First-principles data

Within HSE06, Co on Zr's site in monoclinic ZrO2 [P21/c] (charge +1, spin 2, about C1 symmetry, nucleus: O with 1 Co at 1.92 Å and 2 Zr at 2.08 to 2.09 Å, 1.92 Å from the atom with the most spin) (remark: a lower, rearranged state exists; the ground state is unsure) is found to have a net p spin on the atom (in its PAW sphere) of -0.124 electrons.
The complex formed by a fluorine-on-oxygen substitution and a lutetium-on-hafnium substitution (FO–LuHf) in monoclinic HfO₂ [P2₁/c] (charge +1, spin 1/2, on the O site with 3 Hf at a mean 2.08 Å, about C1 symmetry, nucleus: O with 3 Hf at 2.04 to 2.16 Å, 2.83 Å from the atom with the most spin) was studied in HSE06, where its net p spin on the atom (in its PAW sphere) equals 0.033 electrons.
A rhodium-on-aluminum substitution (RhAl) in sapphire (Al₂O₃) (charge +2, spin 1, about C1 symmetry, nucleus: O with 3 Al at 1.91 to 2.08 Å and 1 Rh at 1.94 Å, 1.94 Å from the atom with the most spin) was studied in HSE06, where its net p spin on the atom (in its PAW sphere) equals 0.055 electrons.
Within HSE06, La on Hf's site next to Y on Zr's site in HfZrO4 [Pc] (polar orthorhombic phase, Hf and Zr in alternate (001) planes, charge -1, spin 1/2, about C1 symmetry, nucleus: O with 1 Hf at 2.02 Å, 1 Zr at 2.15 Å, 1 O at 2.28 Å and 1 La at 2.53 Å, 2.28 Å from the atom with the most spin) (remark: this charge is never the stable one; the defect's images may have set the spin's place) is found to have a net p spin on the atom (in its PAW sphere) of 0.347 electrons.
Within HSE06, the complex formed by a sulfur-on-oxygen substitution and an interstitial copper atom (S_O–Cuᵢ) in low quartz (SiO₂) (charge 0, spin 1/2, about C1 symmetry, nucleus: O with 2 Si at 1.62 Å, 3.21 Å from the atom with the most spin) (remark: this charge is never the stable one) is found to have a net p spin on the atom (in its PAW sphere) of 0.002 electrons.